| crystal | space group | case | functional | frequency below which heat is carried in 100 nm grains (50%) [cm-1] | frequency below which heat is carried in 100 nm grains (90%) [cm-1] |
|---|---|---|---|---|---|
| Se4SnTe | #10 | temperature: 300 K | r2SCAN+rVV10 | 45 | 120 |
| MgNiPt2O6 | Cmmm | at 600 K | r2SCAN+U | 105 | 367 |
| Al2BaTe4 | #125 | temperature: 600 K | r2SCAN+rVV10 | 38 | 302 |
| Y3AlVS7 | P63 | at 300 K | r2SCAN meta-GGA | 52 | 158 |
| Hf3N2O3 | #8 | temperature: 600 K | r2SCAN meta-GGA | 75 | 204 |
| alpha-NaFeO2-type BiKSe2 | - | temperature: 300 K | r2SCAN+rVV10 | 60 | 126 |
| Mg(VO)2(PO4)2 | P21/c | at 300 K | r2SCAN+U | 91 | 281 |
| B2Ba2CdO6 | #12 | temperature: 300 K | r2SCAN meta-GGA | 57 | 222 |
| AlMnSi | #107 | temperature: 600 K | r2SCAN meta-GGA | 216 | 353 |
| alpha-VO(TeO3) | P21/c | at 300 K | r2SCAN+U | 74 | 240 |
| O6PdV2 | #15 | temperature: 300 K | r2SCAN meta-GGA | 76 | 371 |
| AgGa4InTe8 | #5 | temperature: 600 K | r2SCAN+rVV10 | 28 | 62 |